| compound | space group | case | functional | remark | result |
|---|---|---|---|---|---|
| NbB2 | P6/mmm, #191 | vacancy-mediated gallium diffusion, occupying the Nb lattice site, associated with a missing Nb atom | PBEsol on r2SCAN geometries | not checked against measurements; activation energies built on it missed their lab check | activation energy for migration within the (001) plane 4.81 eV; upper bound on the barrier to 3D long-range migration, E_m 8.34 eV; highest transition-state energy among the impurity hops, referenced to the ground-state impurity–vacancy complex 4.81 eV |
| RuAl | Pm-3m, #221 | vacancy-mediated calcium diffusion, occupying the Al lattice site, associated with a missing Al atom | DFT (r2SCAN) | not checked against measurements; an upper bound; activation energies built on it missed their lab check | migration barrier in all three dimensions 3.78 eV; highest transition-state energy among the impurity hops, referenced to the ground-state impurity–vacancy complex 2.50 eV |
| HfC | Fm-3m, #225 | vacancy-mediated zinc diffusion, occupying the C lattice site, associated with a missing C atom | RPBE on r2SCAN geometries | not checked against measurements; activation energies built on it missed their lab check | migration barrier in all three dimensions 3.48 eV; highest transition-state energy among the impurity hops, referenced to the ground-state impurity–vacancy complex 1.93 eV |
| diffusion of the interstitial H along the Σ5 (001) twist grain boundary in diamond-cubic Si | - | charge +1 | DFT (r2SCAN) | not checked against measurements; no finite-size charge correction | migration energy along [310] 1.19 eV; migration energy along [-130] 0.98 eV; migration barrier along the easiest direction, referenced to bulk 0.50 eV |
| RhAl | Pm-3m, #221 | vacancy-mediated titanium diffusion, occupying the Al lattice site, associated with a missing Al atom | PBEsol on r2SCAN geometries | not checked against measurements; activation energies built on it missed their lab check | migration barrier in all three dimensions 2.78 eV; highest transition-state energy among the impurity hops, referenced to the ground-state impurity–vacancy complex 2.78 eV |
| diffusion of the pair of substitutional Sb and a vacancy on Si sites along the Σ5 (310)[001] symmetric tilt grain boundary in fluorite NiSi2 | - | - | DFT (PBEsol) | not checked against measurements; a lower path may exist | migration energy along [001] 1.68 eV; migration energy along [1-30] 1.78 eV; migration barrier along the easiest direction, referenced to bulk 0.25 eV; migration barrier in the easiest direction minus the bulk's, plus the segregation energy -0.43 eV |
| TaC | Fm-3m, #225 | vacancy-mediated rhodium diffusion, occupying the Ta lattice site, associated with a missing Ta atom | RPBE on r2SCAN geometries | not checked against measurements; activation energies built on it missed their lab check | migration barrier in all three dimensions 4.43 eV; highest transition-state energy among the impurity hops, referenced to the ground-state impurity–vacancy complex 2.04 eV |
| TiSi | Pnma, #62 | molybdenum interstitial migration, axes b < c < a | RPBE on r2SCAN geometries | not checked against measurements | migration energy along [010] 0.80 eV; migration barrier in all three dimensions 1.15 eV; formation energy of the highest transition state for Mo migration, referenced to bulk Mo 5.82 eV; E_int − E_min, with E_int for the true interstitial and E_min for the lowest-energy form, on a host site 0.14 eV; activation energy for migration as a true interstitial, with no stop on a host atom's site 0.66 eV |
| diffusion of the pair of substitutional S and a vacancy on Si sites along the coherent interface of C54 TiSi2(001) with O-terminated α-quartz SiO2(0001) | - | surface meshes matched 1:1, azimuthal rotation 0.1°, epitaxial strains in SiO2 of -2.9% and -3.4%, Miller indices for a < b < c | RPBE | the same calculation in r2SCAN missed its lab check; an idealized interface; may depend on the cell's width | migration energy along [110] 2.15 eV; E_a for in-plane migration perpendicular to [110] 2.15 eV; migration barrier along the easiest direction, referenced to bulk 1.26 eV; migration barrier in the easiest direction minus the bulk's, plus the segregation energy -1.51 eV |
| PtAl2 | Fm-3m, #225 | vacancy-mediated gold diffusion, occupying the Al lattice site, associated with a missing Al atom | PBEsol on r2SCAN geometries | not checked against measurements; an upper bound; activation energies built on it missed their lab check | migration barrier in all three dimensions 0.83 eV; highest transition-state energy among the impurity hops, referenced to the ground-state impurity–vacancy complex 0.68 eV |
| MoSi2 | I4/mmm | La migration by the vacancy mechanism, on Si's site, paired with a vacancy of Si | RPBE on r2SCAN geometries | not checked against measurements; activation energies built on it missed their lab check | activation energy for migration within the (001) plane 1.79 eV; upper bound on the barrier to 3D long-range migration, E_m 2.78 eV; highest transition-state energy among the impurity hops, referenced to the ground-state impurity–vacancy complex 0.09 eV |
| diffusion of the pair of substitutional Nb and a vacancy on Ni sites along the Σ3 (111)[1-10] symmetric tilt grain boundary in CsCl-type NiAl | - | - | DFT (PBEsol) | not checked against measurements; the defect's lowest form includes an antisite, and might come apart; a lower path may exist | migration energy along [1-10] 2.75 eV; migration energy along [11-2] 2.75 eV; migration barrier along the easiest direction, referenced to bulk 0.14 eV; migration barrier in the easiest direction minus the bulk's, plus the segregation energy -1.14 eV |
| bromellite (BeO) | - | gallium interstitial migration, path: the lowest for long-range travel within one plane, charge +3 | DFT (r2SCAN) | not checked against measurements | diffusion barrier 2.12 eV; migration volume ΔV_m = ∂E_m/∂P 2.0 Å^3; strain derivative of the migration barrier for biaxial strain in the (001) plane (tensile positive) -10 meV/%; lower limit over orientations of the slope of hopping barrier versus tensile strain, uniaxial loading along [100] -13 meV/%; highest change in migration barrier per unit tensile strain over all orientations, uniaxial stress along [100] 15 meV/% |
| diffusion of the interstitial O along the Σ3 (111)[1-10] symmetric tilt grain boundary in CsCl-type IrAl | - | - | DFT (r2SCAN) | not checked against measurements; some host atoms leave their sites in the lowest form | migration energy along [1-10] 0.68 eV; migration energy along [11-2] 0.68 eV; migration barrier along the easiest direction, referenced to bulk 0.42 eV |
| OsAl | Pm-3m, #221 | vacancy-mediated tungsten diffusion, occupying the Al lattice site, associated with a missing Al atom | optB86b-vdW on r2SCAN geometries | not checked against measurements; activation energies built on it missed their lab check | migration barrier in all three dimensions 5.20 eV; highest transition-state energy among the impurity hops, referenced to the ground-state impurity–vacancy complex 5.20 eV |
| C-type Sc2O3 | - | vacancy-mediated fluorine diffusion on the oxygen sublattice, path: the lowest for long-range travel, charge +3 | DFT (r2SCAN) | the pair may not be bound; not checked against measurements | diffusion barrier 1.12 eV |